{"formula": "pyrite-type plumbic oxide", "sg": "Pa-3, no. 205", "case": "phosphorus-for-oxygen substitution (PO), 1 in 16", "xc": "r²SCAN+rVV10", "substitution energy E_sub [eV]": 2.2}
{"formula": "MgS4Zn3", "sg": "I-42m, no. 121", "case": "antimony-for-sulfur substitution (SbS), 1 in 16", "xc": "DFT (PBEsol)", "remark": "doubtful", "substitution energy E_sub [eV]": 3.2}
{"formula": "Al2Ru", "sg": "I4/mmm, no. 139", "case": "cadmium-for-aluminum substitution (CdAl), 1 in 32", "xc": "rMS-RPBEl", "substitution energy E_sub [eV]": 2.1}
{"formula": "Al5N3O3", "sg": "Pmm2", "case": "S substituting for O (2-fold site), 1 in 12", "xc": "DFT-LDA", "remark": "doubtful: it includes the strain energy of another functional's geometry", "substitution energy E_sub [eV]": 3.4}
{"formula": "Ge7Si7Sn2", "sg": "Pm, no. 6", "case": "arsenic-for-tin substitution (AsSn) (next to 3 Ge and 1 Si), 1 in 4", "xc": "r2SCAN meta-GGA", "substitution energy E_sub [eV]": 0.1}
{"formula": "MgNi2P2", "sg": "I4/mmm, no. 139", "case": "platinum-for-nickel substitution (PtNi), 1 in 10", "xc": "DFT-LDA", "remark": "doubtful: it includes the strain energy of another functional's geometry", "substitution energy E_sub [eV]": 0.5}
{"formula": "Ti6CoIn2", "sg": "P-62m", "case": "Sn substituting for In, 1 in 6", "xc": "SOGGA11", "substitution energy E_sub [eV]": -1.0}
{"formula": "Bi2OS2", "sg": "Cmme, no. 67", "case": "arsenic-for-sulfur substitution (AsS) (4-fold site), 1 in 12", "xc": "DFT-LDA", "remark": "doubtful: it includes the strain energy of another functional's geometry", "substitution energy E_sub [eV]": 1.7}
{"formula": "MoRuTaTi", "sg": "F-43m, no. 216", "case": "tungsten-for-molybdenum substitution (WMo), 1 in 8", "xc": "HSE06 hybrid DFT", "substitution energy E_sub [eV]": 0.5}
{"formula": "As2BaO8Zr", "sg": "P-3, no. 147", "case": "tin-for-arsenic substitution (SnAs), 1 in 6", "xc": "r2SCAN meta-GGA", "substitution energy E_sub [eV]": 2.3}
{"formula": "GaTi3Zn2", "sg": "C2/m, no. 12", "case": "cadmium-for-gallium substitution (CdGa), 1 in 6", "xc": "r2SCAN meta-GGA", "substitution energy E_sub [eV]": 1.4}
{"formula": "Sc2InAlN4", "sg": "Cmmm", "case": "Zn substituting for Al, 1 in 6", "xc": "r²SCAN+SOC", "substitution energy E_sub [eV]": 3.6}
{"formula": "A15 Nb3Ge", "sg": "Pm-3n", "case": "Al substituting for Nb, 1 in 24", "xc": "r2SCAN meta-GGA", "substitution energy E_sub [eV]": -0.2}
{"formula": "Nb2Pt3S8Se2", "sg": "P-3m1", "case": "As substituting for Se, 1 in 6", "xc": "HSE06+D3(BJ)", "substitution energy E_sub [eV]": 0.8}
{"formula": "La3SSe2", "sg": "P-3m1, no. 164", "case": "iodine-for-sulfur substitution (IS), 1 in 4", "xc": "DFT (PBEsol)", "substitution energy E_sub [eV]": 2.3}
{"formula": "Al2In4N3P3", "sg": "Cm, no. 8", "case": "sulfur-for-phosphorus substitution (SP) (next to 2 Al and 2 In), 1 in 9", "xc": "DFT (PBEsol)", "substitution energy E_sub [eV]": -1.3}
{"formula": "CuAu-type NiPt", "case": "iridium-for-platinum substitution (IrPt), 1 in 16", "xc": "r2SCAN meta-GGA", "remark": "doubtful", "substitution energy E_sub [eV]": 0.5}
{"formula": "AsBi3S6", "sg": "Cmc21, no. 36", "case": "antimony-for-sulfur substitution (SbS) (next to 1 As and 3 Bi), 1 in 24", "xc": "HSE06 hybrid DFT", "substitution energy E_sub [eV]": 1.5}
{"formula": "CaMgRuH6", "sg": "F-43m", "case": "Fe substituting for Ru, 1 in 4", "xc": "r2SCAN meta-GGA", "substitution energy E_sub [eV]": 1.0}
{"formula": "α-diarsenic triselenide", "case": "tellurium-for-selenium substitution (TeSe) (site 1 of 3), 1 in 24", "xc": "PET-OMat-S+D3(BJ) (machine-learned potential)", "substitution energy E_sub [eV]": 0.4}
{"formula": "AlN8Sc7", "sg": "Pmmm, no. 47", "case": "oxygen-for-nitrogen substitution (ON) (site 1 of 4), 1 in 16", "xc": "HSE06 hybrid DFT", "substitution energy E_sub [eV]": -2.8}
{"formula": "As3Ga5NP", "sg": "Imm2, no. 44", "case": "sulfur-for-nitrogen substitution (SN), 1 in 5", "xc": "r2SCAN meta-GGA", "remark": "doubtful", "substitution energy E_sub [eV]": -2.1}
{"formula": "Mo3Co3Al2", "sg": "R32", "case": "Zn substituting for Al, 1 in 8", "xc": "MACE-MPA-0 (machine-learned potential)", "substitution energy E_sub [eV]": 0.9}
{"formula": "C2Ti3Zr", "sg": "P-3m1, no. 164", "case": "nitrogen-for-carbon substitution (NC) (next to 6 Ti), 1 in 12", "xc": "PET-OMat-S (machine-learned potential)", "substitution energy E_sub [eV]": -2.0}